Calculated properties

According to r²SCAN, AuAg₆ (R3̄m) has a resistivity × MFP, worst axis of 10.4 ×10⁻¹⁶ Ω m².
At the r²SCAN+U level, NpPbKCl₆ (P3̄1c) shows a 3p orbital population per K atom (occupied states) of 6.0, an occupied K 3p band center relative to the valence band maximum of -13.23 eV, a 6s orbital population per Pb atom (occupied states) of 2.0, an occupied Pb 6s band center relative to the valence band maximum of -7.18 eV, a 6p orbital population per Pb atom (occupied states) of 1.2 and a 6d orbital population per Np atom (occupied states) of 1.6.
According to r²SCAN+rVV10, GaGeSe₃ (P3̄1m) has an in-plane (ab) hole effective mass of 1.5 m0 and an effective mass of holes in the c direction of 0.59 m0.
At the r²SCAN+U+rVV10 shifted to the HSE06 gap level, KLiFeCl4 (P21) shows a lowest photon energy with direct absorption coefficient α_dir ≥ 1 μm⁻¹ of 4.70 eV, a theoretical absorption onset relative to the band gap of 0.81 eV, a lowest photon energy with direct absorption coefficient α_dir ≥ 10 μm⁻¹ of 5.13 eV, a direct optical absorption coefficient α at λ = 589 nm of 0.00 per μm and a theoretical maximum power conversion efficiency of a 0.5 μm thick solar cell from direct absorption of 0.0 %.